Calculated properties

compound & case & method & remark & result \\
\hline
interstitial Ga near the interface of amorphous SiO2 on amorphous InGaZnO4 (model 2) & 0.5 Å into the amorphous InGaZnO4 from interface 2, bonded to 5 O at charge +3, bonded to 1 In + 3 O at charge +1, Fermi level at the VBM of amorphous InGaZnO4, against α-Ga & HISS & one site in one model; includes a wider rearrangement of the stack; the defect moves or rebonds away from this site; its depth differs with its charge; a hybrid's energy for a metal is a doubtful reference; not checked against measurements & ΔEf, charge state +3 -10.00 eV \\
NH2NH adsorbed on Rh(111) precovered with 9.9 CO per nm² & 1.01 nm² cell & RPBE//rev-vdW-DF2 & the same calculation in rev-vdW-DF2 missed its lab check on clean surfaces & E_f (vs. NH3(g), H2(g)) 2.02 eV; adsorption energy difference from the bare surface (positive if weaker) 0.51 eV \\
Ir(100) with adsorbed CH3CH2CH & - & rev-vdW-DF2 & this method missed its lab check & E_f (vs. CH4(g), H2(g)) 1.30 eV \\
CH3CH2O/Mo(110) with 1.7 preadsorbed C6H5C2H5 per nm² & 1.75 nm² cell, PhEt: ethylbenzene & rev-vdW-DF2 & this method missed its lab check on clean surfaces; the search may have missed a lower arrangement of the layer & formation energy referenced to gas-phase CH4, H2O and H2 0.04 eV \\
Si-terminated NbSi2(10-12) with 15.6 Si per nm² preadsorbed plus adsorbed atomic N & slab area 1.53 × 10⁻¹⁴ cm² per cell & r²SCAN+rVV10//rev-vdW-DF2 & the same calculation in rev-vdW-DF2 missed its lab check on clean surfaces; the surface itself rearranges; the layer rearranges into a lower form than its reference; the layer has a lower arrangement that the search missed; the layer is metastable & E_f (vs. NH3(g), H2(g)) -0.07 eV; adsorption energy difference from the bare surface (positive if weaker) 0.20 eV \\
Si vacancy defect near the (001) Si/Si4O5N2 interface & Si region, 3.4 Å from interface no. 1, 4 Si in the site's first coordination shell, εF at the Si valence band top, atoms exchanged with elemental Si & HSE06 & one site in one model; the defect moves or rebonds away from this site; not checked against measurements & ΔEf, charge state -3 7.55 eV \\
CH3CNC(CH2)CH2 adsorbed on Al/Cu-terminated θ-CuAl2(101) & - & rev-vdW-DF2 & this method missed its lab check & formation energy referenced to gas-phase CH4, NH3 and H2 5.32 eV \\
interstitial O near the interface of amorphous HfO2 on amorphous In3GaZn2O8 & 4.3 Å into the amorphous In3GaZn2O8 from interface 2, bonded to 1 In + 2 O at charge +2, bonded to 3 In + 1 Zn at charge -2, Fermi level at the VBM of amorphous In3GaZn2O8, against O2 molecules & HISS & one site in one model; not converged with the cell's size; its depth differs with its charge; not checked against measurements & ΔEf, charge state +2 -1.19 eV \\